Computed values

r²SCAN with HSE06 band edges gives a substitutional Fe impurity at the Nb site (Fe_Nb) in ferroelectric NbLiO₃ (R3c, rhombohedral) (growth conditions most conducive to defect formation) (remark: further charges may be stable) a formation energy with Fermi level at valence band top (charge +3) of -1.88 eV, a formation energy with Fermi level at valence band top (charge +2) of -0.24 eV, a formation energy with Fermi level at valence band top (charge +1) of 0.80 eV, a formation energy with Fermi level at valence band top (charge 0) of 1.98 eV, a formation energy with Fermi level at valence band top (charge -1) of 4.39 eV and a formation energy with Fermi level at valence band top (charge -2) of 6.62 eV.
r²SCAN with spin–orbit coupling gives copper indium zirconium sulfide (CuInZrS₃) (Cmcm, orthorhombic) (remark: The undoped crystal's own electrons and holes change the coefficient by 10 μV/K or more up to 10¹⁸ per cm³ at 600 K and up to 10¹⁹ at 900 K, and the second set's often at heavier doping and lower temperature too. Those values hang on the gap, and on giving electrons and holes the same relaxation time. r2SCAN usually makes a gap too narrow. HSE06 gives these bands a gap of 1.14 eV) a undoped carriers of each sign (300 K) of 3.9e+13 per cm³.
r2SCAN predicts that lutetium rhodium boride (LuRh₄B₄) (P4₂/nmc, tetragonal) has a least unscreened plasma energy over polarisations of 3.41 eV, a lowest plasmon of 19.09 eV and a width of hyperbolic range of 0.00 eV.
HSE06 with spin–orbit coupling gives the In₀.₁₈₇₅Ga₀.₈₁₂₅N/GaN heterojunction on a (10−10) Mg₀.₃₁₂₅Zn₀.₆₈₇₅O substrate (remark: this method failed a lab check: barrier for holes) a hole barrier from the first layer into the second of 0.047 eV.
r²SCAN with HSE06 band edges gives interstitial Mn in wurtzite ZnO (P63mc) (remark: further charges may be stable) a transition level above valence band (+4/+3) of 0.29 eV and a transition level above valence band (+3/+2) of 0.67 eV.
r2SCAN predicts that RaMn2As2 (I4/mmm) has a Neel temperature of 436 K and a magnon bandwidth of 119 meV.
r²SCAN with spin–orbit coupling predicts that In₄Sb₂S₉ (P-3c1, trigonal) (remark: The undoped crystal's own electrons and holes change the coefficient by 10 μV/K or more up to 10¹⁸ per cm³ at 900 K, and the second set's often at heavier doping and lower temperature too. Those values hang on the gap, and on giving electrons and holes the same relaxation time. r2SCAN usually makes a gap too narrow. HSE06 gives these bands a gap of 1.43 eV) has a undoped Seebeck coefficient (600 K) of -297 μV/K and a undoped Seebeck coefficient (900 K) of -248 μV/K.
GW (G0W0@r²SCAN) predicts that SnAg₂SeS₂ (Cmc2₁, orthorhombic) has a theoretical band gap of 1.16 eV.
r2SCAN gives the Sr-Hf-Ta-Ir compound SrHfTaIr₂ (I-4m2, tetragonal) a field gradient Vzz (Hf) of 29.9 ×10²¹ V/m².
Experiment gives Ti6K2O13 (C2/m) a band gap of 3.5 eV (powder). evGW0 predicts that jeppeite (Ti₆K₂O₁₃) (with r2SCAN cell and atomic positions) has a theoretical band gap of 5.01 eV.
r²SCAN+rVV10 with HSE06 band edges predicts that PbI2 on MoO3 (remark: unreliable, as it has next to no gap) has an electron barrier from the lower sheet into the upper of 1.883 eV.
r2SCAN gives the Cu-Au-Sn compound Cu₃AuSn (P2₁3, cubic) a field gradient Vzz (Au) of -1.64 ×10²¹ V/m² and a field gradient's asymmetry (Au) of 0.00.
r²SCAN+rVV10 predicts that barium gold selenide (Ba₄AuSe₃) (Pmmm, orthorhombic) has a field gradient Vzz (Au) of -13.4 ×10²¹ V/m², a field gradient's asymmetry (Au) of 0.52, a quadrupole coupling size (Au) of 177 MHz and a highest NQR line (Au) of 92.4 MHz.
HSE06 with spin–orbit coupling predicts that barium nickel sulfide (BaNi₂S₄) (P2₁/m, monoclinic) has a undoped conductivity over relaxation time (900 K) of 5.2e-05 ×10¹⁸ per Ω m s.
r2SCAN predicts that Fe2AlSi (P4/mmm) has a colour CIELAB (a*) of -3.
r2SCAN gives Hf3PdPt2In2Al (Amm2) a field gradient Vzz (Pt) of 21.4 ×10²¹ V/m² and a field gradient's asymmetry (Pt) of 0.48.
r2SCAN predicts that LaAu2GeSi (I4mm) has a field gradient Vzz (La) of -0.07 ×10²¹ V/m², a quadrupole coupling size (La) of 0.342 MHz, a highest NQR line (La) of 0.073 MHz, a field gradient Vzz (Au) of -9.97 ×10²¹ V/m² and a field gradient's asymmetry (Au) of 0.68.
r2SCAN predicts that the Pd-Au-Sn compound Pd₅Au₂Sn (I4/mmm, tetragonal) has a field gradient Vzz (Au) of 2.65 ×10²¹ V/m², a field gradient's asymmetry (Au) of 0.00, a quadrupole coupling size (Au) of 35.1 MHz and a highest NQR line (Au) of 17.5 MHz.
r²SCAN+rVV10 gives CdAg₂GeTe₂Se₂ (Fmm2, orthorhombic) a rms displacement at 298 K (Ag, a) of 0.238 Å, a rms displacement at 298 K (Ag, b) of 0.203 Å, a rms displacement at 298 K (Ag, c) of 0.216 Å, a rms displacement at 298 K (Cd, a) of 0.167 Å, a rms displacement at 298 K (Cd, b) of 0.158 Å and a rms displacement at 298 K (Cd, c) of 0.182 Å.
DD-RSH-CAM gives a substitutional O impurity at the Sb site (O_Sb) in Al₈SbAs₇ (F-43m, cubic) a transition level above valence band (+1/0) of 1.20 eV, a transition level below conduction band (+1/0) of 0.61 eV, a transition level above valence band (0/-1) of 1.35 eV and a transition level below conduction band (0/-1) of 0.46 eV.
r2SCAN gives the Ca-Pt-Au compound Ca₃Pt₈Au (R3m, rhombohedral) a field gradient Vzz (Au) of -1.18 ×10²¹ V/m², a field gradient's asymmetry (Au) of 0.00, a quadrupole coupling size (Au) of 15.6 MHz and a highest NQR line (Au) of 7.78 MHz.
r2SCAN predicts that Pt2GaSn (P21/m) has a field gradient Vzz (Pt) of -23.3 ×10²¹ V/m² and a field gradient's asymmetry (Pt) of 0.16.
r²SCAN with spin–orbit coupling gives Ca2NiIr (R3m) an orbital moments (spins along c, Ni) of -0.006 μB, an orbital moments (spins along c, Ir) of 0.043 μB and an orbital moments (spins along a, Ir) of 0.079 μB.
r2SCAN predicts that Cu₃SiO₄ (I-42m, tetragonal) has a spin wave stiffness of 485 meV Å² and an exchange stiffness of 2.2 pJ/m.
r2SCAN predicts that Sc2FeIrGa4 (Amm2) has a field gradient Vzz (Ir) of 15.0 ×10²¹ V/m², a field gradient's asymmetry (Ir) of 0.03, a quadrupole coupling size (Ir) of 297 MHz and a highest NQR line (Ir) of 148 MHz.
r²SCAN with spin–orbit coupling gives MnPd6Ag (P4/mmm) a magnetic anisotropy constant of -0.14 MJ/m³ and a magnetic anisotropy energy of -0.11 meV per magnetic atom.
r²SCAN+rVV10 with HSE06 band edges gives Te on the As site (Te_As) in alpha-As₂Te₃ (C2/m, monoclinic) (Wyckoff 4i, x = 0.12, y = 0, z = 0.44, growth conditions giving the defect its lowest formation energy) (remark: further charges may be stable) a formation energy with Fermi level in mid gap of 0.44 eV.
r²SCAN+rVV10 with HSE06 band edges predicts that a substitutional vanadium impurity at the Sb site in kermesite (Sb₂OS₂) (Wyckoff 2i, x = 0.04, y = 0.67, z = 0.13, growth conditions giving the defect its lowest formation energy) (remark: further charges may be stable) has a formation energy with Fermi level at valence band top (charge +2) of -0.50 eV and a formation energy with Fermi level at valence band top (charge +1) of 0.88 eV.
DD-RSH-CAM predicts that a Sb vacancy (V_Sb) in CuAu-ordered Ga₂SbAs (remark: further charges may be stable) has a transition level above valence band (+1/-1) of 0.04 eV and a transition level below conduction band (+1/-1) of 0.65 eV.
HSE06 predicts that a substitutional C impurity at the Sb site (C_Sb) in titanium nickel gallium antimonide (Ti₂Ni₂GaSb) (I-42d, tetragonal) (remark: further charges may be stable) has a transition level above valence band (+1/-1) of 0.15 eV and a transition level below conduction band (+1/-1) of 0.56 eV.
r²SCAN+rVV10 predicts that CdSnAsP (Cc) has a rms displacement along one axis at 0 K (Cd) of 0.046 Å, a rms displacement along one axis at 0 K (Sn) of 0.039 Å, a rms displacement along one axis at 0 K (As) of 0.043 Å and a rms displacement along one axis at 0 K (P) of 0.051 Å.
r2SCAN predicts that cadmium zinc oxide (CdZnO₂) (P-4m2, tetragonal) has an electron polaron mass of 0.12 m_e and a hole polaron mass of 1.7 m_e.